B2GP-PLYP-D3(BJ)//ωB97X-D3(BJ) run on gas-phase dissociation BHEt → BH + C2H5 (remark: not checked against measurements) finished: bond dissociation energy at 0 K = 3.49 eV
CCSD(T)//ωB97X-D3(BJ) run on RhBr(CO) → RhBr + CO (gas phase) (remark: not checked against measurements) finished: bond dissociation energy at 0 K = 1.87 eV
CCSD(T)//ωB97X-D3(BJ) run on the gas-phase dissociation GaMe2Br → GaMe2 + Br (remark: not checked against measurements) finished: bond dissociation energy at 0 K = 4.14 eV
ωB97M-V//ωB97X-D3(BJ) run on gas-phase dissociation Ru(CO)2(CNMe) → Ru(CO)(CNMe) + CO, CNMe: methyl isocyanide (remark: not checked against measurements; a ground state's spin is unsure) finished: bond dissociation energy at 0 K = 1.78 eV
PBE0-D3(BJ)//ωB97X-D3(BJ) run on CrOI₂ + O channel of gas-phase CrO₂I₂ dissociation (remark: not checked against measurements; the double hybrid and the other functionals disagree) finished: bond dissociation energy at 0 K = 3.73 eV
CCSD(T)//ωB97X-D3(BJ) run on gas-phase dissociation Si(OMe)(OEt) → Si(OEt) + OCH3 (remark: not checked against measurements) finished: bond dissociation energy at 0 K = 4.81 eV
B2GP-PLYP-D3(BJ)//ωB97X-D3(BJ) run on CHF₂CF₂CHF + F channel of gas-phase CHF₂CF₂CHF₂ dissociation, parent molecule: 1,1,2,2,3,3-hexafluoropropane (remark: not checked against measurements) finished: bond dissociation energy at 0 K = 4.90 eV
ωB97M-V//ωB97X-D3(BJ) run on gas-phase dissociation TaCl2(OMe) → TaCl2 + OCH3 (remark: not checked against measurements; spin-contaminated; a ground state's spin is unsure) finished: bond dissociation energy at 0 K = 5.14 eV
CCSD(T)//ωB97X-D3(BJ) run on MoCl(NH₂) + O channel of gas-phase MoOCl(NH₂) dissociation (remark: not checked against measurements; some of this molecule's thresholds have a large triples correction; a ground state's spin is unsure) finished: bond dissociation energy at 0 K = 6.60 eV
r2SCAN-D4//ωB97X-D3(BJ) run on symmetric cleavage of gas-phase N₂F₂ to give NF + NF, parent molecule: difluorodiazene (remark: not checked against measurements) finished: bond dissociation energy at 0 K = 3.68 eV
B2GP-PLYP-D3(BJ)//ωB97X-D3(BJ) run on gas-phase dissociation iPrOH → iPr + OH, parent molecule: isopropanol (remark: not checked against measurements) finished: bond dissociation energy at 0 K = 3.92 eV
r2SCAN-D4//ωB97X-D3(BJ) run on CBr₂ + Cl channel of gas-phase CClBr₂ dissociation (remark: not checked against measurements) finished: bond dissociation energy at 0 K = 3.11 eV
CCSD(T)//ωB97X-D3(BJ) run on the gas-phase dissociation CF3CF=CHF → CF3CFCH + F, parent molecule: (Z)-1,2,3,3,3-pentafluoropropene (remark: not checked against measurements) finished: bond dissociation energy at 0 K = 5.19 eV
CCSD(T)//ωB97X-D3(BJ) run on gas-phase dissociation C6H5Cl → C6H4Cl (SMILES Clc1[c]cccc1) + H, parent molecule: chlorobenzene (remark: not checked against measurements) finished: bond dissociation energy at 0 K = 4.88 eV
ωB97M-V//ωB97X-D3(BJ) run on gas-phase dissociation W(vinyl)Cl5 → W(vinyl)Cl4 + Cl (remark: not checked against measurements) finished: bond dissociation energy at 0 K = 1.70 eV
r2SCAN-D4//ωB97X-D3(BJ) run on gas-phase dissociation SiCl3(OtBu) → SiCl2(OtBu) + Cl (remark: not checked against measurements) finished: bond dissociation energy at 0 K = 4.66 eV